r2SCAN gives CoAl (space group Pm-3m) (under a constant hydrostatic tension of 2 GPa, in shear on (110) along [001], other stresses relaxed, stress and strain counted from the hydrostatic state) (remark: run without spin, though a magnetic state lies lower at the highest stress) a d(Co–Al) of the most stretched bond at shear strain γ = 17.5% of 2.716 Å, a d(Co–Al) of the most stretched bond at shear strain γ = 21% of 2.779 Å, a d(Co–Al) of the most stretched bond at shear strain γ = 24.5% of 2.843 Å, a d(Co–Al) of the most stretched bond at shear strain γ = 28% of 2.908 Å, a d(Co–Al) of the most stretched bond at shear strain γ = 31.5% of 2.974 Å and a d(Co–Al) of the most stretched bond at shear strain γ = 35% of 3.039 Å.